First-principles data

compound; case; theory; remark; result
clean surface of InGaZnO4 in the amorphous phase; "C atom (bonded to 3 H and N; one of 8 alike) of intact adsorbed Ti(NMe2)4, coverage 0.86 × 10¹⁴ cm⁻²"; PBEsol ΔSCF on r²SCAN+rVV10 geometries; "its lab check passed, but had no case like this; one small patch, and a learned potential made the glass; at best metastable, as a reacted form is lower"; core-level C 1s binding energy (from the vacuum level of the adsorbate-free surface, calibrated to one measured line) 291.05 eV
low-cristobalite SiO2 (101) facet terminated by single silanols at 4.9/nm²; "C atom (bonded to 3 H and N; one of 6 alike) of intact adsorbed Al(NMe2)3, coverage 0.61 × 10¹⁴ cm⁻²"; HSE06 ΔSCF on r²SCAN+rVV10 geometries; "its lab check passed, but had no case like this; at best metastable, as a reacted form is lower"; core-level C 1s binding energy (from the vacuum level of the adsorbate-free surface, calibrated to one measured line) 290.86 eV
hydroxylated monoclinic ZrO2(-111) surface (4.5 bridging OH/nm²); "C atom (bonded to H and 2 C; one of 3 alike) of intact adsorbed pyridine, coverage 0.75 × 10¹⁴ cm⁻²"; HSE06 ΔSCF on r²SCAN+rVV10 geometries; its lab check passed, but had no case like this; core-level C 1s binding energy (from the vacuum level of the adsorbate-free surface, calibrated to one measured line) 290.42 eV
bare Pt(111) surface; "C atom (in C9H9O3Ru; bonded to 2 H, C and Ru; C-C 1.43 Å, C-Ru 2.18 Å) of the adsorbed product of the step Ru(dmbd)(CO)3 → C9H9O3Ru* + H* (Ru(dmbd)(CO)3 dissociates at a C-H bond of one of the diene's methyls; dmbd = 2,3-dimethylbutadiene), coverage 0.94 × 10¹⁴ cm⁻²"; RPBE ΔSCF on r²SCAN+rVV10 geometries; "its lab check passed, but had no case like this; the program warned about the relaxation's electronic state; the product may have lower forms; a charge-transfer final state, so the main line may lie higher"; core-level C 1s binding energy (from the Fermi level, calibrated to one measured line) 283.97 eV
(0001) face of ruthenium with 25% of its hcp hollows filled by oxygen in a 2×2 superstructure; "C atom (bonded to 3 H and N; one of 2 alike) of intact adsorbed SiH3(NMe2), coverage 0.99 × 10¹⁴ cm⁻²"; r²SCAN ΔSCF on r²SCAN+rVV10 geometries; "its lab check passed, but had no case like this; at best metastable, as a reacted form is lower"; core-level C 1s binding energy (from the Fermi level, calibrated to one measured line) 285.35 eV
bare α-Al2O3 (0001) substrate; "C atom (in C9H24HfN3; bonded to 2 H, N and C; C-N 1.46 Å, C-C 1.52 Å) of the adsorbed product of the step Hf(NEtMe)4 → Hf(NEtMe)3* + NEtMe*, coverage 0.73 × 10¹⁴ cm⁻²"; r²SCAN ΔSCF on r²SCAN+rVV10 geometries; "its lab check passed, but had no case like this; the product may have lower forms"; core-level C 1s binding energy (from the vacuum level of the adsorbate-free surface, calibrated to one measured line) 289.98 eV
gaseous bis(ethylcyclopentadienyl)ruthenium (Ru(EtCp)2); "C atom (bonded to 3 H and C; one of 2 alike), isolated-molecule calculation"; r²SCAN ΔSCF on r²SCAN+rVV10 geometries; its lab check passed, but lacked some of these elements; "core-level C 1s binding energy (from the vacuum level, calibrated to one measured line) 290.26 eV; core-level C 1s binding-energy shift (relative to C bonded to 4 H in gaseous CH4) -0.58 eV; initial-state part of the C 1s shift (relative to C bonded to 4 H in gaseous CH4) 0.23 eV; final-state (screening) part of the C 1s shift (relative to C bonded to 4 H in gaseous CH4) -0.81 eV"
clean m-HfO2(-111); C atom (bonded to 2 H, C and Al, and to Hf of the surface) of intact adsorbed AlEt3, coverage 0.76 × 10¹⁴ cm⁻²; PBEsol ΔSCF on r²SCAN+rVV10 geometries; its lab check passed, but had no case like this; core-level C 1s binding energy (from the vacuum level of the adsorbate-free surface, calibrated to one measured line) 288.87 eV
bare RuAl(110); "C atom (in C4H4S; bonded to H and 2 C, and to Al and Ru of the surface) of reacted thiophene (rearranged), coverage 1.00 per nm²"; PBEsol ΔSCF on r²SCAN+rVV10 geometries; "its lab check passed, but had no case like this; other products may be lower"; core-level C 1s binding energy (from the Fermi level, calibrated to one measured line) 284.67 eV
pristine p(2×2)-reconstructed Si(100) with buckled dimers; "C atom (in C5H7O; bonded to 2 C, and to Si of the surface) of reacted acetylacetone (enol) (split into C5H7O (on Si) and OH (on Si)), coverage 0.85 × 10¹⁴ cm⁻²"; PBEsol ΔSCF on r²SCAN+rVV10 geometries; "other products may be lower; less sure, as electrons probably drifted into a level that the hole pulls down"; core-level C 1s binding energy (from the vacuum level of the adsorbate-free surface, calibrated to one measured line) 289.16 eV
clean NiSi(010) (Pnma setting, b the shortest axis); "C atom (in C4H10AlO; bonded to H, O and 2 C) of reacted AlMe2(OiPr) (split into C4H10AlO (on Ni and Si) and CH3 (on Si)), coverage 0.44 × 10¹⁴ cm⁻²"; PBEsol ΔSCF on r²SCAN+rVV10 geometries; "its lab check passed, but had no case like this; the thin slab distorts; the surface is metastable, as it has a lower form; other products may be lower"; core-level C 1s binding energy (from the Fermi level, calibrated to one measured line) 286.79 eV
clean TiN(100) surface; "C atom (in C8H10O2Ru; bonded to 3 H and C; 3.3 Å above the adsorbate-free surface's top heavy atom) of the adsorbed product of the step Ru(dmbd)(CO)3 → Ru(dmbd)(CO)2* + CO* (dmbd = 2,3-dimethylbutadiene), coverage 0.86 × 10¹⁴ cm⁻²"; RPBE ΔSCF on r²SCAN+rVV10 geometries; "its lab check passed, but had no case like this; the product may have lower forms"; core-level C 1s binding energy (from the Fermi level, calibrated to one measured line) 285.33 eV
(110) surface of molybdenum with a 2×1 superstructure of oxygen in threefold hollows at half-monolayer coverage; "C atom (bonded to 3 H and N; one of 6 alike) of intact adsorbed ZrCp(NMe2)3, coverage 0.89 × 10¹⁴ cm⁻²"; RPBE ΔSCF on r²SCAN+rVV10 geometries; "its lab check passed, but had no case like this; at best metastable, as a reacted form is lower"; core-level C 1s binding energy (from the Fermi level, calibrated to one measured line) 285.22 eV
hydrogen-passivated Si0.5Ge0.5(100)-2×1 surface (one H on each dimer atom); "C atom (in C5H9O2; bonded to 3 H and C; one of 2 alike) of reacted acetylacetone (enol) (turned into C5H9O2 (with H from the slab, on Si)), coverage 0.82 × 10¹⁴ cm⁻²"; r²SCAN ΔSCF on r²SCAN+rVV10 geometries; "one random arrangement of the alloy; other products may be lower"; core-level C 1s binding energy (from the vacuum level of the adsorbate-free surface, calibrated to one measured line) 289.23 eV
bare Cu(111) surface; "C atom (in CH3; bonded to 3 H, and to 3 Cu of the surface; one of 2 alike) of reacted InMe3 (split into CH3In (on Cu) and 2 × CH3 (on Cu)), coverage 1.14 × 10¹⁴ cm⁻²"; r²SCAN ΔSCF on r²SCAN+rVV10 geometries; "its lab check passed, but had no case like this; other products may be lower"; core-level C 1s binding energy (from the Fermi level, calibrated to one measured line) 283.72 eV
clean MgO(100) surface; "C atom (in C3H9Si; bonded to 3 H and Si; one of 3 alike) of reacted SiMe3Cl (split into C3H9Si (on O) and Cl (on Mg)), coverage 0.71 × 10¹⁴ cm⁻²"; PBEsol ΔSCF on r²SCAN+rVV10 geometries; "its lab check passed, but had no case like this; other products may be lower"; core-level C 1s binding energy (from the vacuum level of the adsorbate-free surface, calibrated to one measured line) 288.72 eV
(2×2) phase of fcc-site O on Ir(111) at 1/4 ML coverage; "C atom (in C4F5; bonded to F and 2 C, and to Ir of the surface; one of 2 alike) of reacted hexafluorobutadiene (split into F (on Ir) and C4F5 (on Ir and O)), coverage 0.98 × 10¹⁴ cm⁻²"; PBEsol ΔSCF on r²SCAN+rVV10 geometries; "its lab check passed, but had no case like this; other products may be lower"; core-level C 1s binding energy (from the Fermi level, calibrated to one measured line) 285.79 eV
clean NiAl(110) surface; "C atom (bonded to 3 H and C; one of 4 alike) of intact adsorbed Si(OEt)4, coverage 1.08 × 10¹⁴ cm⁻²"; r²SCAN ΔSCF on r²SCAN+rVV10 geometries; "its lab check passed, but had no case like this; partly dissociated, with a bond stretched by over 18%; the hole is probably overscreened in this small cell"; core-level C 1s binding energy (from the Fermi level, calibrated to one measured line) 285.05 eV